Compound; Space group; Theory; Result
Ti3MnCu2Al3; P-62m; r2SCAN meta-GGA; "electric field gradient Vzz at Ti -2.42 ×10²¹ V/m²; EFG asymmetry (Ti) 0.91; size of the Ti NMR quadrupolar coupling CQ 14.4 MHz; Ti NQR frequency ν_NQR (highest line) 2.82 MHz; electric field gradient Vzz at Mn 2.67 ×10²¹ V/m²; EFG asymmetry (Mn) 0.00"
ZnC4N2S4O8F12; P21/c; r2SCAN+rVV10; "hole mass along the b-axis 12 m0; hole eff. mass (a direction) 16 m0"